Simulation summary

Q: What does r2SCAN meta-GGA give for vacancy-mediated Zn diffusion in NbC (Fm-3m) (on C's site, paired with a vacancy of C) (remark: not checked against measurements; activation energies built on it missed their lab check)?
A: The migration barrier (in all three dimensions) is 2.58 eV and the top of the highest hop in which the guest moves (above the lowest guest-vacancy pair) is 2.50 eV.